DFT results

At the HSE12s+SOC level, a sheet of TaMoSe4 (No. 8) (1-layer-thick film) shows a computed smallest direct gap of 0.380 eV.

At the PBEsol0 level, a substitutional tin impurity at the zinc site in ZnWO4 (No. 13) (1 in every 4 substituted) (remark: doubtful) shows a computed widest gap near the Fermi level of 2.720 eV.

According to HSE, the neutral platinum vacancy (next to 2 Cr, 2 Hf and 8 Pt) in HfCrPt6 (No. 123) (32-atom cell, chemical potentials of the pure elements) (remark: doubtful: it includes the strain energy of another functional's geometry) has a formation energy of 2.13 eV.

According to HISS, the (010) surface of RbSbF3Br (P-1) (6.8 Å film) has a computed band gap of 5.54 eV.

At the HSE level, a neutral aluminum antisite on the ruthenium site in LaRuPd2Al4 (No. 166) (32-atom supercell) shows a density of states within about 0.4 eV of the Fermi level of 0.348 states/eV per atom.

According to PET-MAD-S 1.6+D3(BJ) (machine-learned potential), a neutral Li interstitial in Pt5S4Se6 (P3m1) (60-atom cell, from the pure elements) has a formation energy of -1.69 eV.

At the PET-OMAD-S (machine-learned potential) level, the (11-20) surface of Ba3Au (R-3m) (11.5 Å film) shows a surface energy of 0.31 J/m2.

At the TASK level, a substitutional mercury impurity at the gallium site (site 2 of 2) in Ga3BP4 (No. 115) (1 in every 12 substituted) (remark: doubtful) shows a net spin moment of the cell of 0.265 μB and a largest spin moment on one atom of 0.025 μB.

At the r²SCAN level, Nb3V3Fe2 (Fmmm) shows a density of states within about 0.4 eV of the Fermi level of 0.734 states/eV per atom.

According to r²SCAN, a substitutional tungsten impurity at the zinc site (site 2 of 3) in Zn3Mo2O9 (No. 11) (1 in every 6 substituted) has a lattice constant a of 7.761 Å, a lattice constant b of 7.122 Å, a lattice constant c of 8.532 Å, a mean distance from the doped site to its 5 nearest neighbours of 1.989 Å and a change in volume per atom of 1.175 %.

At the HSE level, MgHgSi2P4 (No. 82) shows a formation energy of -0.32 eV/atom.

At the MACE-MPA-0 (machine-learned potential) level, BaIrO5 (010) (No. 2) (11.6 Å thick) shows a surface energy of 0.33 J/m2.

At the HSE level, a substitutional niobium impurity at the hafnium site in VHf2TaC4 (No. 166) (1 in every 8 substituted) shows a substitution energy of 0.76 eV.

At the GGA-PBEsol level, FrNa2P (No. 59) shows a formation energy of -0.26 eV/atom.

At the AM05 level, Ti3Ta2NbRu6 (No. 99) shows a density of states within about 0.4 eV of the Fermi level of 1.077 states/eV per atom.

According to PBE0-1/3, Mg3HgSSe3 (Pm) has a computed band gap of 3.47 eV.